DFT results

| crystal | space group | case | lab value | theory | remark | result |
|---|---|---|---|---|---|---|
| hexagonal Mn3Sn (0001) | P6_3/mmc | 4.3-Å-thick slab | - | DFT-LDA | - | DOS within ~0.2 eV of E_F 1.572 states/eV per atom; degree of spin polarisation around E_F -28.21 %; maximum local spin moment 2.960 μ_B |
| KNi2Se2 | I4/mmm | neutral K vacancy, 25-atom cell, from the pure elements | - | DFT (PBEsol) | - | E_f 1.7 eV |
| In2NP | P3m1 | (11-20) surface, 7.8 Å film | - | WC | - | calculated minimum direct energy gap 0.761 eV |
| orthorhombic PdSeS (010) | Pca2_1 | 11.4-Å-thick slab | - | optB88-vdW | doubtful: it includes the strain energy of another functional's geometry | specific surface energy 0.8 J/m² |
| TiSiN2O | Cc | - | - | PW91 | doubtful | electron band mass 3.72 mₑ |
| rhombohedral BaTiO3 | - | point defect Rb_Ba, (0001)-oriented, in-plane biaxial strain of -1.6%, 1 of 7 sites doped | undoped BaTiO3 (perovskite, P4mm): band gap 3.3 eV (approximate) | vdW-DF-cx | - | calculated largest E_g near the Fermi energy 2.485 eV; calculated HOMO-LUMO energy gap ΔE_HL 0.000 eV |
| LiNbO3-type LiTaO3 | - | neutral point defect Ta_Li, relative to the pure elements, supercell of 40 atoms | - | SCAN | doubtful: it includes the strain energy of another functional's geometry | E_f 4.5 eV |
| monoclinic LiLa2RuO6 (010) | P2_1/c | 11.6-Å-thick slab | - | r2SCAN+D3(BJ)-ATM | not the ground state | maximum local spin moment 1.562 μ_B |